* IrPtCo6Si4 (No. 6): HSE06 hybrid DFT total magnetic moment per atom 0.5 μ_B/atom
* CaMo2O6 (No. 12): PET-OMat-S (machine-learned potential) (remark: doubtful: it relaxed to a cell whose proportions differ from the given one's by over 8%) bulk modulus B0 52 GPa
* BaInTeO6 (No. 149), (11-20)-oriented surface, film 5.5 angstroms in thickness: r2SCAN meta-GGA ⟨dNN⟩ 1.981 Å, z_max − z_min of the slab's atomic positions 4.915 Å, minimum atomic pair distance r_min 1.822 Å
* InSnBr3 (No. 161), Cd_In, substitution level 1/6: DFT (PBEsol) a-axis lattice constant 7.614 Å, lattice parameter c 21.07 Å, average nearest-neighbor distance at the 6-coordinate dopant site 2.843 Å, lattice volume change on a per-atom basis -2.292 %